Crystal; System; Method; Remark; CQ(¹⁴N) [MHz]; ηQ
beta-silicon nitride; (Ge_Si + V_Si) complex, charge -1, spin 1/2, about C1 symmetry, nucleus: N with 1 N at 1.48 Å, 1 Si at 1.76 Å and 1 Ge at 1.80 Å, part of the defect, 4.04 Å from the atom with the most spin; HSE06; the sign means little, as η is near 1; -6.86; 0.93